First-principles data

crystal, symmetry, functional, result
VCr2Ru5, "Fmm2, orthorhombic", r2SCAN, mean net atomic charge of V from Bader analysis 1.11 e; mean net atomic charge of Cr from Bader analysis 0.75 e; mean net atomic charge of Ru from Bader analysis -0.52 e
FrBr4, "P21/c, monoclinic", r²SCAN+rVV10, mean net atomic charge of Fr from Bader analysis 0.86 e; mean net atomic charge of Br from Bader analysis -0.22 e
PdPt15Zn4, "P4/mmm, tetragonal", r2SCAN, mean net atomic charge of Pd from Bader analysis 0.19 e; mean net atomic charge of Pt from Bader analysis -0.23 e; mean net atomic charge of Zn from Bader analysis 0.82 e
AgIn2Sn, "P-3m1, trigonal", r2SCAN, mean net atomic charge of Ag from Bader analysis -0.42 e; mean net atomic charge of In from Bader analysis 0.28 e; mean net atomic charge of Sn from Bader analysis -0.13 e
C20H13F3N2O2, "P-1, triclinic", r²SCAN+rVV10, mean net atomic charge of C from Bader analysis 0.16 e; mean net atomic charge of H from Bader analysis 0.08 e; mean net atomic charge of O from Bader analysis -0.85 e; mean net atomic charge of N from Bader analysis -0.28 e; mean net atomic charge of F from Bader analysis -0.68 e
Li4Pt3Si, "R32, rhombohedral", r2SCAN, mean net atomic charge of Li from Bader analysis 0.86 e; mean net atomic charge of Pt from Bader analysis -1.59 e; mean net atomic charge of Si from Bader analysis 1.32 e
AgCu2MgO2(SeO4)2, "P1, triclinic", r²SCAN+U, mean net atomic charge of Ag from Bader analysis 0.76 e; mean net atomic charge of Cu from Bader analysis 1.31 e; mean net atomic charge of Mg from Bader analysis 1.77 e; mean net atomic charge of Se from Bader analysis 2.95 e; mean net atomic charge of O from Bader analysis -1.10 e
NaSn4(PO4)3, "R3c, rhombohedral", r2SCAN, mean net atomic charge of Na from Bader analysis 0.92 e; mean net atomic charge of Sn from Bader analysis 1.46 e; mean net atomic charge of P from Bader analysis 3.88 e; mean net atomic charge of O from Bader analysis -1.53 e
MnNb2Te6, C2/m, r²SCAN+rVV10, mean net atomic charge of Mn from Bader analysis 0.83 e; mean net atomic charge of Nb from Bader analysis 1.12 e; mean net atomic charge of Te from Bader analysis -0.51 e
MgHfRhPt, "F-43m, cubic", r2SCAN, mean net atomic charge of Mg from Bader analysis 1.61 e; mean net atomic charge of Hf from Bader analysis 1.79 e; mean net atomic charge of Rh from Bader analysis -1.38 e; mean net atomic charge of Pt from Bader analysis -2.02 e
Nb3Ru4Zn, "I4/mmm, tetragonal", r2SCAN, mean net atomic charge of Nb from Bader analysis 1.22 e; mean net atomic charge of Ru from Bader analysis -0.98 e; mean net atomic charge of Zn from Bader analysis 0.24 e
ScRhSi3, Cmmm, r2SCAN, mean net atomic charge of Sc from Bader analysis 1.62 e; mean net atomic charge of Rh from Bader analysis -2.00 e; mean net atomic charge of Si from Bader analysis 0.12 e
Pr5As2O10Cl, "C2/m, monoclinic", r2SCAN, mean net atomic charge of Pr from Bader analysis 2.23 e; mean net atomic charge of As from Bader analysis 1.71 e; mean net atomic charge of O from Bader analysis -1.38 e; mean net atomic charge of Cl from Bader analysis -0.82 e
ThOs2Si2, "I4/mmm, tetragonal", r2SCAN, mean net atomic charge of Th from Bader analysis 1.93 e; mean net atomic charge of Os from Bader analysis -1.50 e; mean net atomic charge of Si from Bader analysis 0.53 e
Ba2ZrSe2S2, "I4/mmm, tetragonal", r²SCAN+rVV10, mean net atomic charge of Ba from Bader analysis 1.50 e; mean net atomic charge of Zr from Bader analysis 2.15 e; mean net atomic charge of Se from Bader analysis -1.30 e; mean net atomic charge of S from Bader analysis -1.28 e
IrInGa, "P-62m, hexagonal", r2SCAN, mean net atomic charge of Ir from Bader analysis -1.30 e; mean net atomic charge of In from Bader analysis 0.76 e; mean net atomic charge of Ga from Bader analysis 0.54 e